DFT results

Within r2SCAN, Lu2Co3Ga (space group P63/mmc, No. 194) is found to have a formation enthalpy of -0.35 eV/atom.
Within r2SCAN+rVV10, Na3GeTe3 (space group P21/c, No. 14) is found to have a formation enthalpy of -0.78 eV/atom.
CaNdTl2 (space group P4/mmm) was studied in BEEF-vdW, where its formation enthalpy equals -0.35 eV/atom.
Within r2SCAN+rVV10, In2ThBr6 (space group C2/c) is found to have a formation enthalpy of -1.44 eV/atom.
GaAl3N4 (space group Pmn21, No. 31) was studied in r2SCAN, where its formation enthalpy equals -1.39 eV/atom.
Within r2SCAN, Y4Ni3Ge (space group Pmm2, No. 25) is found to have a formation enthalpy of -0.53 eV/atom.
Fe2N (diiron nitride) (space group P-1, No. 2) was studied in r2SCAN, where its formation enthalpy equals -0.02 eV/atom. Experiment gives Fe2N (phase not stated) a formation enthalpy of -3.762 kJ/mol (298 K).
Sc23MoSe24S24 (space group P1) was studied in r2SCAN, where its formation enthalpy equals -1.64 eV/atom.